Formula	Symmetry	System	Functional	O vacancy donor level below the CBM [eV]	Depth of the defect's deepest level from the nearer band edge [eV]
barium strontium zirconium oxide (BaSrZr2O6)	No. 26	oxygen-site vacancy (V(O))	r2SCAN, against HSE06's band edges	0.57	1.28